crystal  system  theory  remark  result
atomic Al adsorbed on Al-terminated Al3Ti(110) precovered with 17.1 Al per nm²  in-plane cell area 1.4 nm²  rev-vdW-DF2  the surface itself rearranges; the layer rearranges into a higher form than its reference, and a lower one may exist  shortest Al-Al bond length at the adsorbate/surface interface 2.67 Å
AlH2(iPr-amd) adsorbed on Al/Cu-terminated η2-CuAl(001) (axes b < c < a)  iPr-amd: N,N'-diisopropylacetamidinate  rev-vdW-DF2  -  shortest Al-Al bond length at the adsorbate/surface interface 2.63 Å; nearest surface Cu distance from adsorbate Al 2.64 Å; nearest surface Al distance from adsorbate N 2.08 Å; nearest surface Al distance from adsorbate H 1.75 Å; aluminum–carbon bond length in the adsorbate 2.46 Å; maximum C-C bond length within the adsorbate 1.53 Å
AlF3 adsorbed on Al-terminated D023-ZrAl3(110)  -  rev-vdW-DF2  -  shortest Al-Al bond length at the adsorbate/surface interface 2.81 Å; nearest surface Zr distance from adsorbate Al 2.88 Å; nearest surface Al distance from adsorbate F 1.88 Å; maximum Al-F bond length within the adsorbate 1.84 Å
AlH3(N(CH3)3) adsorbed on Al-terminated Al3Ta(110) precovered with 7.2 Cl per nm²  1.4 nm² cell  rev-vdW-DF2  the surface itself rearranges; an adsorbed state may be short-lived; the layer has a lower arrangement that the search missed; may include a further rebuilding of the surface  shortest Al-Al bond length at the adsorbate/surface interface 2.84 Å; nearest surface Ta distance from adsorbate Al 3.20 Å; nearest surface Ta distance from adsorbate H 1.91 Å; nearest surface Al distance from adsorbate H 1.70 Å; aluminum–nitrogen bond length in the adsorbate 2.09 Å; carbon–nitrogen bond length in the adsorbate 1.49 Å
Al(N(CH3)2)2(Me-amd) adsorbed on Al-terminated NiAl(100)  Me-amd: N,N'-dimethylacetamidinate  rev-vdW-DF2  -  shortest Al-Al bond length at the adsorbate/surface interface 2.57 Å; nearest surface Al distance from adsorbate N 2.00 Å; nearest surface Al distance from adsorbate C 2.14 Å; maximum Al-N bond length within the adsorbate 2.05 Å; maximum C-N bond length within the adsorbate 1.54 Å; d_C–C of the adsorbed species 1.52 Å
AlH3(N(CH3)3) adsorbed on Al-terminated RuAl(100) precovered with 1.9 chd per nm²  1.61 nm² cell, chd: 1,3-cyclohexadiene  rev-vdW-DF2  -  shortest Al-Al bond length at the adsorbate/surface interface 2.61 Å; nearest surface Ru distance from adsorbate Al 2.65 Å; nearest surface Al distance from adsorbate H 1.75 Å; aluminum–nitrogen bond length in the adsorbate 2.12 Å; carbon–nitrogen bond length in the adsorbate 1.49 Å; maximum Al-H bond length within the adsorbate 1.83 Å